We ran r2SCAN meta-GGA on the (001) surface plane of tetragonal Sn2AuPtSr (P4/nmm, tetragonal) (Pt-terminated, with 2 Sn beneath and, on the other side, Sr-terminated, with Sn beneath) and found that its mean surface energy is 1.06 J/m² and its mean tensile surface stress averaged over directions is -0.5 N/m.

We ran r2SCAN meta-GGA on the (100) surface plane of tetragonal Zn3V (P4/mmm, tetragonal) (terminated by 2 Zn, with VZn beneath and, on the other side, VZn-terminated, with 2 Zn beneath) and found that its mean surface energy is 1.68 J/m² and its mean tensile surface stress averaged over directions is 0.0 N/m.

When the (0001) surface of CaSbO3 (R3) (ending in Sb over 3 O) is calculated with r2SCAN meta-GGA, the mean surface energy is 0.56 J/m² and the mean tensile surface stress averaged over directions is 2.8 N/m.

When the (111) surface of TeSe5 (C2) (ending in half a plane of Se over Se, Se, Se and Se and, on the other side, ending in half a plane of Se over Te) is calculated with r2SCAN+rVV10, the mean surface energy is 0.27 J/m² and the mean tensile surface stress averaged over directions is 0.3 N/m.

When the (10-1) surface of La4PTe2S (P2/m) (ending in La over TeS and, on the other side, ending in La over PTe) is calculated with r2SCAN+rVV10, the mean surface energy is 0.73 J/m² and the mean tensile surface stress averaged over directions is 1.1 N/m.

We ran r2SCAN meta-GGA on the (001) surface plane of orthorhombic Pd3Y4Ge (Pmm2, orthorhombic) (Y-terminated, with Ge beneath and, on the other side, Y-terminated, with Pd, Pd, Y and Y beneath) and found that its mean surface energy is 0.93 J/m² and its mean tensile surface stress averaged over directions is 1.1 N/m.

We ran r2SCAN meta-GGA on the (110) surface plane of AuCu3-type In3Sc (Pm-3m, cubic) (ScIn-terminated, with 2 In beneath and, on the other side, terminated by 2 In, with ScIn beneath) and found that its mean surface energy is 0.82 J/m² and its mean tensile surface stress averaged over directions is 1.6 N/m.

We ran r2SCAN meta-GGA on the (10-10) surface plane of trigonal InLaTeO6 (P312, trigonal) (In-terminated, with 2 O beneath and, on the other side, La-terminated, with 2 O beneath) and found that its mean surface energy is 1.24 J/m², its filled surface states above valence top is 0.34 eV, its empty surface states below conduction bottom is 0.44 eV and its mean tensile surface stress averaged over directions is 0.2 N/m.